Computed values

At the r2SCAN with HSE06 band edges level, interstitial H in ScF3 in Pm-3m shows a zero-phonon line for hole capture in charge state -1 of 5.89 eV, a reorganisation energy λ for hole capture by a centre of charge -1 of 3.39 eV, a PL peak position for radiative hole capture by the -1 charge state of 2.50 eV and a photoluminescence linewidth at 300 K for recombination of a valence-band hole with the defect in charge state -1 of 1.12 eV. At the r2SCAN with HSE06 band edges level, a V_Na center in Na3BP2 in No. 14 (site 4e at 0.22 0.03 0.39) (remark: further charges may be stable) shows an E_ZPL (electron capture, initial charge 0) of 2.12 eV, a d_FC (electron capture, initial charge state 0) of 0.40 eV, a mean phonon energy ħω for electron capture at q = 0 of 33 meV, a HR factor S, lower limit (e⁻ capture, charge state 0) of 12.1, a classical nonradiative multiphonon (NMP) barrier for electron capture in charge state 0 of 1.83 eV and a free-to-bound emission peak (radiative electron capture, initial q = 0) of 1.72 eV.